Simulation summary

Crystal & Space group & Case & Method & Enthalpy of formation [eV per atom] & measured \\
\hline
Sr3Co2Rh2 & Immm & - & r2SCAN & -0.03 & - \\
ThC & C2/m & no spin & r2SCAN & -0.41 & ThC (Fm-3m): formation enthalpy -29.6 kcal/mol, or -0.642 eV/atom (298.15 K, combustion calorimetry) \\